CdSnO3 (space group C2/m, #12); PBE+D3 (remark: doubtful: it includes the strain energy of another functional's geometry); formation energy per atom: -1.33 eV atom⁻¹
AgCuSn (space group I4/mmm, #139); PBE; lattice parameter a: 4.223 Å; unit cell dimension c: 12.78 Å; crystal density: 8.457 g/cm^3; average nearest-neighbour interatomic distance: 2.745 Å
LiCuIBr (space group P3m1, #156); PBE+U+SOC; volume: 27.8 Å^3/atom
ordered Si0.5Ge2.5P4 (space group Pm, #6); PBE; volume: 23.4 Å^3/atom
TiWAl (space group P-6m2, #187), under 2.5 GPa; PBEsol; density of states at the Fermi level: 0.448 states/eV per atom; mean carrier speed at the Fermi energy: 5.090 10⁵ m/s
ordered Cd0.5Zn0.5S (space group P-4m2, #115); MACE-MPA-0 (machine-learned potential) (remark: without LO-TO splitting); maximum zone-center phonon frequency (no LO-TO splitting): 288 1/cm
ordered InP0.5Sb0.5 (space group R3m, #160); MACE-MPA-0 (machine-learned potential); volume: 31.2 Å^3/atom
SmLa (space group R-3m); RPBE; calculated energy band gap: 0.00 eV
matlockite-type SrFCl (space group P4/nmm), +3% uniaxial strain along [100], other dimensions held; PBE0@PBE; calculated E_g^dir: 8.137 eV
Fe3Ir4Ni2Si3 (space group P-3m1); WC (remark: doubtful: the average over energy may be far from the value at the Fermi level itself, and can even change the other way); density of states N(E) averaged over approximately E_F ± 0.4 eV: 0.828 states/eV per atom
NbSnPtS6 (space group Cm, #8), biaxially strained by -2.4% in the (010) plane; PBE+D3(BJ); density of states N(E) averaged over approximately E_F ± 0.2 eV: 0.417 states/eV per atom; strain-induced change in total energy: 6.901 meV atom⁻¹; half-trace of the in-plane stress tensor (compression negative): -2.198 GPa
CaMgBiF (space group P4/nmm, #129); LDA; m_e*: 0.24 m0
NbSi6C7 (space group R3m, #160); PBEsol; density of states N(E) averaged over approximately E_F ± 0.4 eV: 0.149 states/eV per atom
TiMoNi2Si4 (space group P2/m, #10); r2SCAN; density of states N(E) averaged over approximately E_F ± 0.2 eV: 0.467 states/eV per atom
Fe6GaSn (space group P-6m2), spins alternating (0001) planes; PBEsol; density of states N(E) averaged over approximately E_F ± 0.2 eV: 1.139 states/eV per atom; spin polarisation of the electronic states near the Fermi level: -0.08 %; maximum local spin moment: 1.897 μ_B; relative energy vs. the run started from ferromagnetic order: 153.9 meV per Fe atom
P (space group Cmce, #64), under 2 GPa; PBE+D3(BJ); density of states N(E) averaged over approximately E_F ± 0.2 eV: 0.110 states/eV per atom
Pd3Cd3Sb2 (space group Pm, #6), biaxially strained by +2% in the (010) plane; LDA; density of states at the Fermi level: 0.408 states/eV per atom; strain-induced change in total energy: 4.812 meV atom⁻¹; half-trace of the in-plane stress tensor (compression negative): 1.842 GPa
NbTe2, sheet, on the lattice of MoTe2; LDA; calculated energy band gap: 0.00 eV
L1₁-ordered PtCu, biaxially strained by +1% in the (0001) plane; LDA (remark: doubtful); strain-induced change in total energy: 4.198 meV atom⁻¹
Fe4Ni (space group Fmmm, #69), biaxially strained by +2% in the (001) plane; WC; density of states N(E) averaged over approximately E_F ± 0.2 eV: 1.017 states/eV per atom; spin polarisation of the electronic states near the Fermi level: -7.01 %; maximum local spin moment: 2.517 μ_B
GeSiO4 (space group C2); PBEsol (remark: doubtful: it includes the strain energy of another functional's geometry); formation energy per atom: -2.11 eV atom⁻¹
Ti2N2ClBr (space group Pmm2), +0.75% biaxial strain in the (001) plane; PBE+D3(BJ); longest N–neighbour distance in the first coordination sphere: 2.014 Å; out-of-plane strain normal to (001): -0.610 %
Ba2PbNbO6 (space group P4/mmm, #123); r2SCAN; calculated energy band gap: 0.00 eV
CaF2 (space group P42/mnm, #136); PBEsol; formation energy per atom: -3.89 eV atom⁻¹ [experimental value: CaF2 (Fm-3m): formation enthalpy = -1219.6 kJ/mol]
Ta2NbP3 (space group P-62c, #190); r2SCAN; volume: 17.9 Å^3/atom
LuNi2 Laves phase, uniaxial strain ε = +0.8% along [001]; PET-OMAD-S (machine-learned potential); strain-induced change in total energy: 0.330 meV atom⁻¹; σ_uniaxial (tensile > 0): 0.935 GPa
ordered CdTe0.25Se0.5S0.25 (space group P-42m, #111); HSE06; calculated E_g^dir: 1.158 eV
Cu2NCl (space group C2, #5); HSE06; calculated energy band gap: 0.00 eV
CsNaMgSe2 (space group P-4m2, #115); LDA; formation energy per atom: -0.83 eV atom⁻¹
pre-perovskite PbTiO3 (space group I4/m), +1% biaxial strain in the (001) plane; PBEsol; hole eff. mass (directional harmonic avg.): 1.136 m0; strain-induced change in total energy: 0.483 meV atom⁻¹; half-trace of the in-plane stress tensor (compression negative): 0.839 GPa
ordered In0.75Ga0.25P0.75As0.25 (space group R3m, #160), biaxially strained by -1% in the (0001) plane; GFN1-xTB (tight binding); strain-induced change in total energy: 1.870 meV atom⁻¹; half-trace of the in-plane stress tensor (compression negative): -1.174 GPa
ordered In0.75Al0.25N (space group Pm, #6), uniaxial strain ε = -2.25% along [010]; HSE06@PBE; calculated energy band gap: 1.17 eV